When a carbon–hydrogen defect pair (C_O–H_i) in bixbyite In2O3 (Ia-3) (net magnetization 1 μB (q = 0), 0 μB (q = -1)) is calculated with hybrid DFT (HSE06) (remark: one charge is never the lowest (negative U); the carrier changes its orbital on the way; the host also self-traps holes; such barriers missed their lab check, and real ones can be far lower), the hole capture barrier from Marcus theory (initial charge state -1) is 0.46 eV. We ran r²SCAN ΔSCF on an indium–magnesium defect pair (In_Ga–Mg_Ga) in GaN (charge -1, atom: In with 4 N at 2.08 to 2.13 Å, part of the defect) (remark: such values missed their lab check, which had only other elements) and found that its In 3d XPS chemical shift vs. In on the Ga site (q = 0) is -0.48 eV, its In 3d initial-state CLS vs. In_Ga (q = 0) is -0.48 eV and its core-hole screening contribution to the In 3d binding-energy shift with respect to substitutional In_Ga with charge 0 is 0.00 eV. When a magnesium–phosphorus defect pair (Mg_In–P_In) in InP (charge 0, spin 1/2, about C1 symmetry, nucleus: In with 4 P at 2.54 to 2.61 Å, 6.46 Å from the atom with the most spin) is calculated with hybrid DFT (HSE06) (remark: the isotropic part lacks core polarization), the A(¹¹⁵In) principal value (smallest in magnitude) is 127 MHz, the intermediate-magnitude principal value of the ¹¹⁵In hyperfine tensor is 130 MHz and the largest-magnitude principal component of the indium-115 hyperfine interaction is 149 MHz. When an O atom (bonded to 3 In and 1 Ga at 1.89 to 2.33 Å) in amorphous indium gallium oxide with an atomic In:Ga ratio of 1:5 (defect-free, melt-quenched sample 7) is calculated with HSE06 on r²SCAN geometries (remark: such values missed their lab check; a learned potential made the glass), the ¹⁷O NMR quadrupolar coupling parameter C_Q is -2.20 MHz. When the etch step H2O2(g) → H2O (near the surface, with no covalent bond to it) + O (on the site's own Si and its neighbour Si), with the surface's Si-Si (the named bond) parted (the first reaction of H2O2 near the Si-Si chain bond of (*Si)(*SiH)2Si(OH)) on H-terminated Si(110) (one H per surface Si atom) (1.25 nm² supercell) is calculated with HSE06-D3(BJ)//r²SCAN+rVV10 with a ωB97M-V cluster correction (remark: not checked against measurements), the ΔE_ads prior to reaction (< 0 when bound) is -0.35 eV and the product energy minus the sum of the isolated reactant energies is -5.27 eV. When Ru diffusion along the Σ11 (113)[1-10] symmetric tilt grain boundary in fcc Rh is calculated with DFT (r2SCAN) (remark: this method missed its lab check; not relaxed in its magnetic state), the solute segregation energy from the preferred site in bulk rhodium (negative for binding) is -0.01 eV. We ran hybrid DFT (HSE06) on Cd on Si's site in 4H-SiC (P63mc) (4H polytype, charge +1, spin 3/2, on the hexagonal site of Si, about C3v symmetry, nucleus: Si with 4 C at 1.86 to 1.89 Å, 1.86 Å from the atom with the most spin, mean of 6 alike) (remark: the isotropic part lacks core polarization) and found that its weakest principal silicon-29 hyperfine coupling is 7.64 MHz, its middle principal silicon-29 HFC value by magnitude is 8.65 MHz and its silicon-29 hyperfine interaction along the principal axis of strongest coupling is 8.89 MHz. When interstitial O atom in the vicinity of the a-HfO2/a-In3GaZn2O8 interface (0.3 Å deep in amorphous In3GaZn2O8 measured from interface 2, 0 state with 1 Hf, 1 In and 1 O neighbours, -2 state with 2 Hf and 1 In neighbours) is calculated with HISS (remark: one site in one model; a metastable level in HSE06; not converged with the cell's size; its depth differs with its charge; the same calculation in HSE06 missed its lab check), the defect level (-1/-2) above EV of a-In3GaZn2O8 is 1.94 eV. We ran HSE06 on r²SCAN geometries on an O atom (bonded to 2 In and 1 Ga; 3.64 Å from the defect) at an O vacancy with one H 2.5 Å away (charge -1; as H on metal; the missing O was bonded to 4 In; the metals nearest to the vacant site are In at 1.9 Å, In at 2.0 Å, In at 2.0 Å, In at 2.4 Å and In at 3.7 Å) in amorphous In-Ga-Zn oxide (In:Ga:Zn = 4:1:1) (remark: such values missed their lab check; a learned potential made the glass; the structure isn't a minimum in HSE06; it may ionize in a larger cell; metals trap two of the electrons, and in HSE06 such forms are almost never as stable as charge +1; includes a lasting rearrangement of the glass) and found that its ¹⁷O NMR quadrupolar coupling parameter C_Q is 5.31 MHz. We ran RPBE on r²SCAN geometries on vanadium diffusion via vacancies in WSi2 (I4/mmm) (at a W lattice site with a paired W vacancy, rich limits bounded by the pure elements or by spontaneously forming vacancies, no competing compounds included) (remark: the same calculation in r2SCAN missed its lab check; may not be converged with the cell's size; an upper bound; diffusion in real samples may be far faster) and found that its Q with thermal equilibrium vacancies (W-rich limit) is 9.29 eV and its Q with thermal equilibrium vacancies (Si-rich limit) is 8.38 eV. We ran DFT (r2SCAN) on an O atom (bonded to 3 In; 3.87 Å from the defect) at an O vacancy holding two H (charge 0; as two H on metals; the missing O was bonded to 2 In and 1 Zn; nearest metals Zn at 1.9 Å, In at 2.2 Å, In at 2.4 Å, Zn at 3.2 Å and In at 3.4 Å) in amorphous indium zinc oxide with an atomic In:Zn ratio of 5:1 (remark: such values missed their lab check; a learned potential made the glass; the structure isn't a minimum in HSE06) and found that its ¹⁷O NMR quadrupolar coupling parameter C_Q is 3.03 MHz and its η (EFG) is 0.88. We ran optB86b-vdW on r²SCAN geometries on gallium diffusion via vacancies in TaN (P-62m) (at a Ta lattice site with a paired Ta vacancy, rich limits bounded by the pure elements or by spontaneously forming vacancies, no competing compounds included) (remark: the same calculation in r2SCAN missed its lab check; may not be converged with the cell's size; diffusion in real samples may be far faster) and found that its Q with thermal equilibrium vacancies (Ta-rich limit) is 7.36 eV and its Q with thermal equilibrium vacancies (N-rich limit) is 4.68 eV. We ran HSE06 ΔSCF on an O atom (bonded to 3 Al at 1.73 to 1.86 Å; 2.4 Å from the defect's centre; 2.7 Å into the amorphous Al2O3 from the interface) at an O vacancy (charge 0; 4.4 Å into the amorphous Al2O3 from the interface) in a stack of amorphous Al2O3 on (-201) β-Ga2O3 (remark: atoms' shifts narrowly missed their lab check; one small model of the interface; the glass has partly ordered; includes this model's interface dipole) and found that its O 1s binding-energy shift (ΔEB) with respect to the average line in the β-Ga2O3 without the defect is 0.03 eV. We ran hybrid DFT (HSE06) on cation-codoped polar orthorhombic HfO2 containing Ca (3.12% of cation sites) and W (3.12% of cation sites) (stress-free, Hf30CaWO64 SQS supercell, one configuration) (remark: not checked against measurements) and found that its ε∞ (mean) is 4.44. We ran ωB97M-V//r²SCAN+rVV10 on HI adsorbed on the clean m-ZrO2(-111) surface (coverage 0.75 per nm², reacted: split into I (on Zr) and H (on O), 1 I-H bond opened) (remark: not checked against measurements; other products may be lower) and found that its energy change on reactive adsorption of the gas-phase molecule (negative if exothermic) is -2.32 eV. When Be (P63/mmc) (in tension along [0001], other stresses relaxed) is calculated with DFT (r2SCAN), the true tensile stress at 1% strain is 3.90 GPa, the true tensile stress at 2.5% strain is 9.53 GPa, the true tensile stress at 5% strain is 17.0 GPa, the true tensile stress at 7.5% strain is 20.7 GPa, the true tensile stress at 10% strain is 23.0 GPa and the true tensile stress at 12.5% strain is 24.4 GPa.